BeGaB3O7 (P21/m), (010) surface by r2SCAN meta-GGA => surface energy σ 1.04 J/m2